At the LDA against the same mixture relaxed again level, IrSb (P63/mmc) (compare: mixture) shows an E(compound) − E(competing-phase mixture) in DFT-LDA of 112 meV per atom.

According to LDA against the same mixture relaxed again, olivine-type Mg2SiSe4 (compare: mixture) has an E(compound) − E(competing-phase mixture) in DFT-LDA of -52 meV per atom.

According to LDA against the same mixture relaxed again, SbSe2 (C2/m) (compare: mixture) has an E(compound) − E(competing-phase mixture) in DFT-LDA of 5 meV per atom.

According to LDA against the same mixture relaxed again, Ti2SiN (P63/mmc) (compare: mixture) has an E(compound) − E(competing-phase mixture) in DFT-LDA of 13 meV per atom.

According to LDA against the same mixture relaxed again, B2 La1 Rh3 (P6/mmm) (compare: mixture) has an E(compound) − E(competing-phase mixture) in DFT-LDA of -8 meV per atom.

At the LDA against the same mixture relaxed again level, WAl4 (Cm) (compare: mixture) shows an E(compound) − E(competing-phase mixture) in DFT-LDA of 16 meV per atom.